Simulation summary

Calculations on AuCu3Zn4 (space group P4/mmm) with HSE06 hybrid DFT yield an average DOS within approximately ±0.4 eV of the Fermi level of 0.210 states/eV per atom. With HSE03, we obtain for Hf2Ti3Rh (space group R-3m) an average DOS within approximately ±0.4 eV of the Fermi level of 1.060 states/eV per atom.